Calculated properties

| Crystal | Method | Remark | Formation energy (against CH4(g) and H2(g)) [eV] |
|---|---|---|---|
| CH$_{3}$CHCHCH$_{2}$(ads) on Ru(10$\bar{1}$5) | rev-vdW-DF2 | this method missed its lab check | 1.55 |